First-principles data

TaNbC (P3m1), scandium at the niobium position, 1 out of 9 / PBE (remark: doubtful: it includes the strain energy of another functional's geometry) / substitution energy: 0.34 eV